First-principles data

compound  symmetry  system  functional  remark  ⁶⁹Ga nuclear quadrupole coupling eQV_zz/h [MHz]  EFG asymmetry parameter η  Voronoi spin population of the atom [electrons]  s-orbital spin population in the atom's PAW sphere [electrons]  integrated p spin density inside the atomic PAW sphere [electrons]  d-projected spin magnetization within the atom's PAW sphere [electrons]
wurtzite GaN  P6$_{3}$mc, #186  Be interstitial neighboring P substituting for N, charge +1, spin 1/2, about Cs symmetry, nucleus: Ga with 4 N at 1.93 to 1.97 Å, 3.88 Å from the atom with the most spin  HSE06  this charge is never the stable one  9.44  0.25  0.005  0.002  0.001  0.001